| formula | space group | system | theory | WF [eV] |
|---|---|---|---|---|
| Nb2Fe2CoSi (niobium iron cobalt silicide) | Cmcm | (0 1 1) slab | r²SCAN | 3.9 |
| Zr2RhB5 | R-3m | (0001) surface | r²SCAN | 5.2 |
| LuGeSe3 | P2_1/c | (1 0 1) slab | r2SCAN+D4 | 5.5 |
| Nb5Hg2Te2 (niobium mercury telluride) | I4/mmm | (0 0 1) slab, another cut of the same face | r2SCAN+rVV10 | 4.3 |
| NbWB (niobium tungsten boride) | Cmcm | (1 1 1) slab | r²SCAN | 4.7 |
| ordered Ta2Se0.5S0.5 | P4/nmm | (0 0 1) slab | LDA | 3.9 |
| Ag3O (silver oxide) | P-31m | (2-1-11) slab | r²SCAN | 5.0 |
| zirconium monogermanide | Pnma | (1 1 0) slab | r²SCAN | 3.6 |